Computed values

Pb incorporated on the Zn sublattice (PbZn) in GaInZnO4 [R3m, #160] (ordered approximant, 1e20 defects/cc, each with charge +2, excl. free-carrier scattering, directional avg.) was studied in HSE06 (partly with r2SCAN force constants) + T-matrix and Boltzmann transport (remark: the same calculation in r2SCAN missed its lab check on dopants that give free carriers; the defect's scattering is probably a little low; the real, disordered material conducts heat much less well; probably a little high, from the phonon mesh), where its decrease in the lattice contribution to the thermal conductivity at room temperature equals 31 % and its 1/κ_defective − 1/κ_pristine at room temperature equals 18 m K/kW.

A Zn atom (bonded to 4 O; 2.83 Å from the defect) at an O vacancy holding one H (charge -1; as H on metal; the missing O was bonded to 3 In; nearest metals In at 1.9 Å, In at 2.2 Å, In at 2.2 Å, Zn at 3.5 Å and Zn at 3.5 Å) in amorphous In-Ga-Zn oxide (In:Ga:Zn = 3:1:2) was studied in HSE06 on r2SCAN geometries (remark: such values missed their lab check; a learned potential made the glass; it may ionize in a larger cell; metals trap two of the electrons, and in HSE06 such forms are almost never as stable as charge +1; includes a lasting rearrangement of the glass), where its QCC C_Q for Zn-67 equals -19.6 MHz.

Within r2SCAN+rVV10//rev-vdW-DF2, the reaction Hf(N(CH3)2)2(NH3)(Cp)* → Hf(HN(CH3)2)(N(CH3)2)(NH2)(Cp)* on Hf/N-terminated HfN(100) (remark: this method puts whole depositions too far uphill) is found to have a reaction energy with each species adsorbed separately of -0.71 eV.

the metathesis reaction RuOF4 + Al(CH3)2Cl → RuOClF3 + Al(CH3)2F in the gas phase was studied in ωB97M-V//ωB97X-D3(BJ) (remark: not checked against measurements), where its enthalpy of reaction at 298 K equals -59.9 kJ mol⁻¹, its ΔG of reaction at 100 °C and 1 bar equals -64.8 kJ mol⁻¹, its ΔG of reaction at 200 °C and 1 bar equals -66.1 kJ mol⁻¹, its ΔG of reaction at 300 °C and 1 bar equals -67.5 kJ mol⁻¹ and its ΔG of reaction at 400 °C and 1 bar equals -68.8 kJ mol⁻¹.

An F atom (bonded to Hf of the surface) of reacted SF4 (split into F3S (on Hf and O) and F (on Hf)) on clean (-111) face of HfO2 in the monoclinic phase (surface coverage 0.76 nm⁻²) was studied in PBEsol ΔSCF on r2SCAN+rVV10 geometries (remark: its lab check passed, but had no case like this; other products may be lower), where its F 1s BE (vs. E_vac of the adsorbate-free surface, one-point calibration to experiment) equals 689.36 eV.

Within r2SCAN+rVV10, the reaction Ge-Ge + HCl → Ge-Cl + H-Ge of one molecule with one Ge-Ge bond in amorphous GeSe (at one 2.52 Å bond picked as typical, with the attacked Ge bonded to 4 Ge, and the leaving Ge to 2 Se and 2 Ge at angles of 85°, 114° and 120° to the bond) (remark: barely checked against measurements; a learned potential made the glass; other bonds change too; probably about 0.2 eV too low, to judge by coupled cluster on molecules) is found to have a ΔE‡ (relative to the separated gas molecule and glass) of 1.88 eV and an activation barrier ΔE‡ referenced to the molecule's most stable precursor state at the bond of 1.34 eV.

B at an interstitial site (B_i) in α-quartz SiO2 (spin-polarized, total moment 0 μB at charge state +1 and 1 μB at charge state 0, not the lowest-energy structure but a metastable one at charge state 0) was studied in HISS (remark: one charge is never the lowest (negative U)), where its configuration-coordinate difference ΔQ between the q = +1 and q = 0 equilibrium geometries equals 5.36 amu^½ Å and its largest atomic displacement between the +1 and 0 charge states equals 0.41 Å.

Ca incorporated on the La sublattice next to F incorporated on the O sublattice (CaLa–FO) in rhombohedral perovskite AlLaO3 (most stable geometry for each charge state) was studied in HSE06 hybrid DFT (remark: rough, as the host's stress is far from linear; the supercell may bias an open shell's anisotropy; depends on the cell's size; not checked against measurements), where its (+1/0) charge transition level above the VBM at -1.5% hydrostatic volume change equals 0.127 eV and its (+1/0) charge transition level above the VBM at +1.5% hydrostatic volume change equals 0.149 eV.

the decomposition of chemisorbed or physisorbed CHOH to surface-bound COH and H on Al/Ru-terminated RuAl(110) was studied in harmonic transition-state theory on optB88-vdW//rev-vdW-DF2 (remark: the same calculation in rev-vdW-DF2 missed its lab check on barriers; the saddle is mainly another motion than the bond's breaking), where its log10(k1/s⁻¹), forward step, T = 200 °C equals 9.7, its log10(k1/s⁻¹), forward step, T = 300 °C equals 10.4, its log10(k1/s⁻¹), forward step, T = 400 °C equals 10.8 and its log10 of the reverse rate coefficient in s⁻¹ per surface site at 300 °C, for unit coverages of the reacting species equals 3.7.

An O atom (bonded to 3 Ga; 2.53 Å from the defect) at interstitial H (charge -1; as H on metal; nearest metals Ga at 1.6 Å, Ga at 1.8 Å, Ga at 2.8 Å, Ga at 2.8 Å and Ga at 3.0 Å) in non-crystalline Ga2O3 was studied in HSE06 on r2SCAN geometries (remark: such values missed their lab check; a learned potential made the glass; usually not the lowest form at this charge; includes a lasting rearrangement of the glass), where its ¹⁷O quadrupole coupling constant (C_Q) equals 4.21 MHz.

Within r2SCAN meta-GGA, TiSi2 [Cmcm, #63] (C49 phase (a < c < b setting), shear on the (010) plane in the [001] direction, remaining stress components relaxed to zero) is found to have a frequency of the softest non-translational phonon mode in a small supercell under 17.5% shear strain (negative values denote imaginary modes) of 0.85 THz.

Interstitial C in monoclinic ZrO2 [P21/c] (net spin 0 μB at charge +4 and 1 μB at charge +3, in a metastable form at charge +3) was studied in HSE06 + one-dimensional multiphonon theory (remark: one charge is never the lowest (negative U); the host also self-traps holes; the repulsion is overstated; such values missed their lab check badly, and real capture can be far faster), where its direct MPE hole capture cross section at room temperature (initial charge +3) equals 1.8e-23 cm², its direct MPE hole capture cross section at 450 K (initial charge +3) equals 2.8e-22 cm², its direct multiphonon hole capture coefficient at room temperature for the defect in charge state +3 equals 1.2e-16 cm³/s and its activation energy of the hole capture cross section near 300 K for charge state +3 equals 0.18 eV.

Within r2SCAN+rVV10, Mn6/Ta(110) (adsorbed without reacting with the surface) (remark: this method missed its lab check; its magnetic state differs between methods) is found to have an E(heaped or upright) − E(flat-lying) of 1.32 eV.

Within r2SCAN meta-GGA, Li dissolved in MoC [P-6m2, #187] (chemical potentials bounded by the elemental phases or spontaneous vacancy formation, competing compounds not considered) (remark: this method missed its lab check) is found to have a Mo-rich equilibrium activation enthalpy of diffusion via V_Mo, with its most stable site as the zero of energy of 9.30 eV and a Q (V_Mo mechanism, equilibrium, C-rich, from the most stable site) of 8.45 eV.

gaseous TiCp(OMe)2 (name: (cyclopentadienyl)dimethoxotitanium) was studied in binary-encounter-Bethe (BEB) theory on Hartree-Fock orbitals with an ωB97M-V threshold (remark: not checked against measurements), where its total electron impact ionisation cross-section at 8 eV equals 0.0929 Å², its total electron impact ionisation cross-section at 10 eV equals 0.439 Å², its total electron impact ionisation cross-section at 12 eV equals 1.32 Å², its total electron impact ionisation cross-section at 15 eV equals 3.20 Å² and its total electron impact ionisation cross-section at 20 eV equals 7.57 Å².

An H atom (of a hydroxyl; nearest O at 0.983 and 1.77 Å; its O has In at 2.18 Å (which has 6 O), In at 2.19 Å (5 O), In at 2.32 Å (6 O)) at interstitial H (charge +1; as a hydroxyl; nearest metals Zn at 2.3 Å, In at 2.4 Å, In at 2.4 Å, In at 2.6 Å and In at 3.7 Å) in amorphous In-Zn oxide (In:Zn = 5:1) was studied in HSE06 on r2SCAN geometries (remark: such values missed their lab check, which had only other elements; a learned potential made the glass), where its ²H quadrupole coupling constant C_Q equals 0.239 MHz and its asymmetry parameter of the nuclear quadrupole interaction equals 0.03.

Within ωB97X-D3(BJ), the metathesis reaction RuCl4 + SiH2Cl2 → RuHCl3 + SiHCl3 in the gas phase (remark: a ground state's spin is unsure) is found to have a Ru-H distance (new bond, first product) of 1.52 Å, a Mayer bond index for the Ru-H bond formed in the first product of 0.95 and a q_Hirshfeld(Ru) in product 1 of 0.44 e.

B incorporated on the Be sublattice (BBe) in alpha-BeO (spin-polarized, total moment 0 μB at charge state -3 and 1 μB at charge state -4, not the lowest-energy structure but a metastable one at charge state -4) was studied in HSE06 hybrid DFT (remark: the same atoms are lower as another defect; an unsure charge correction; one vibration describes it poorly; such barriers missed their lab check, and real ones can be far lower), where its height of the crossing point above the initial-state minimum in the configuration coordinate diagram, electron capture at q = -3 equals 0.46 eV and its Marcus-theory energy barrier to electron capture, initial charge -3 equals 0.36 eV.

the Si vacancy on the Si-terminated (101) surface of C11b MoSi2 (ideal bulk truncation, energetically most favorable termination) was studied in GGA-PBEsol (remark: not checked against measurements; this ideal face wouldn't be stable in equilibrium; may not be converged with the cell's size), where its effective formation energy at 300 °C relative to the stoichiometric bulk crystal equals 1.64 eV.

An O atom (bonded to 2 Ga and 1 Zn; 3.89 Å from the defect) at interstitial H (charge -1; as a hydroxyl; nearest metals Ga at 2.4 Å, Ga at 2.5 Å, Ga at 2.5 Å, Ga at 2.6 Å and Zn at 2.6 Å) in amorphous Ga-Zn oxide (Ga:Zn = 5:1) was studied in r2SCAN meta-GGA (remark: such values missed their lab check; a learned potential made the glass; metals trap two of the electrons; includes a lasting rearrangement of the glass), where its ¹⁷O quadrupole coupling constant (C_Q) equals 5.89 MHz and its asymmetry parameter of the nuclear quadrupole interaction equals 0.72.

Within r2SCAN+rVV10//rev-vdW-DF2, SiH3 on the Si-terminated (111) surface of CoSi2 precovered with 9.0 Cl/nm² (lateral cell area: 1.12 nm²) (remark: the same calculation in rev-vdW-DF2 missed its lab check on clean surfaces; the layer rearranges into a higher form than its reference, and a lower one may exist; may include a further rebuilding of the surface) is found to have a formation energy with SiH4(g) and H2(g) as reference states of 0.11 eV and an adsorption energy relative to that on the clean surface (positive = destabilized) of 1.12 eV.

HCOOH adsorbed on bare InP(110) (coverage 0.68 per nm², intact) was studied in r2SCAN+rVV10, where its surface distortion energy equals 0.08 eV, its adsorbate deformation energy equals 0.13 eV, its interaction energy of the strained adsorbate and surface in the distortion/interaction analysis equals -1.20 eV, its E_ads,nl (nonlocal dispersion part of the adsorption energy) equals -0.17 eV, its adsorption ΔZPE equals 0.01 eV and its highest harmonic vibrational frequency of the adsorbate equals 3057 cm⁻¹.

A free-standing 1.27 nm thick (110) film of Al3Zr [I4/mmm] (D023 structure, 9 atomic layers, both faces Al-terminated, 300 K, current along [1-10]) was studied in PBEsol on rescaled r2SCAN geometries (remark: not checked against measurements), where its conductance per unit width in the ballistic limit (Fermi energy shifted by -0.2 eV) equals 4.88 G₀/nm, its conductance per unit width in the ballistic limit (Fermi energy shifted by -0.1 eV) equals 4.47 G₀/nm, its conductance per unit width in the ballistic limit (Fermi energy shifted by +0.1 eV) equals 4.49 G₀/nm and its conductance per unit width in the ballistic limit (Fermi energy shifted by +0.2 eV) equals 4.79 G₀/nm.

The reaction H* + H* → H2(g) (recombinative desorption) at two top atoms that face each other across a trough (In-H and Sb-H) on otherwise clean InSb(110) surface (lateral cell area of 1.80 nm²) was studied in HSE06-D3(BJ)//r2SCAN+rVV10 (remark: not checked against measurements), where its reaction energy to the separated products equals -0.59 eV, its reaction energy to the adsorbed products, before desorption equals -0.69 eV and its E_des of the gaseous product equals 0.10 eV.